Simulation summary

amorphous In-Ga oxide (In:Ga = 2:1), In atom (bonded to 6 O; 3.82 Å from the defect) at an O vacancy holding two H (charge +2; as one H on metal and a hydroxyl; the missing O was bonded to 2 In and 2 Ga; nearest metals Ga at 1.8 Å, Ga at 1.9 Å, In at 2.7 Å, In at 3.2 Å and Ga at 3.5 Å) by LAK on r²SCAN geometries (remark: such values missed their lab check, which had only other elements; a learned potential made the glass; includes a lasting rearrangement of the glass; the sign means little, as η is near 1) → ¹¹⁵In quadrupolar coupling constant C_Q -148 MHz
amorphous In-Zn oxide (In:Zn = 2:1), In atom (bonded to 6 O; 3.82 Å from the defect) at an O vacancy holding one H (charge -1; as H on metal; the missing O was bonded to 3 In; nearest metals In at 1.9 Å, In at 2.0 Å, In at 2.7 Å, Zn at 3.0 Å and Zn at 3.1 Å) by HSE06 on r²SCAN geometries (remark: such values missed their lab check, which had only other elements; a learned potential made the glass; it may ionize in a larger cell; metals trap two of the electrons, and in HSE06 such forms are almost never as stable as charge +1) → ¹¹⁵In quadrupolar coupling constant C_Q -95 MHz
amorphous In-Zn oxide (In:Zn = 5:1), In atom (bonded to 5 O at 2.07 to 2.28 Å), defect-free, quenched sample 7 by HSE06 on r²SCAN geometries (remark: such values missed their lab check, which had only other elements; a learned potential made the glass) → ¹¹⁵In quadrupolar coupling constant C_Q -281 MHz